DFT results

alpha-quartz SiO2 in P3221, Zr on Si's site next to interstitial O, charge 0, C1 symmetry, atom: the defect's O, with 1 O and 1 Zr as neighbours by r²SCAN => Einstein wavenumber ν̃_E in the stiffest direction with the remaining atoms held fixed 652 1/cm, single-atom vibrational frequency along the axis of intermediate stiffness with all other atoms frozen 522 1/cm, single-atom vibrational frequency in the softest direction with all other atoms frozen 158 1/cm
amorphous InGaZnO4 of low density (5.53 g/cm³), Ga atom (with a share of the trapped electrons; neighbours O at 1.86, 1.87 and 1.94 Å; nearest metal In at 2.76 Å; 1.69 Å from the defect) at an O vacancy (charge 0; the missing O was bonded to 2 In and 2 Ga; nearest metals Ga at 1.7 Å, In at 1.8 Å, In at 2.4 Å, Ga at 2.5 Å and In at 3.3 Å) by r²SCAN (remark: such values missed their lab check; a learned potential made the glass) => ⁷¹Ga quadrupole coupling C_Q (eQV_zz/h) -15.2 MHz, EFG tensor asymmetry 0.63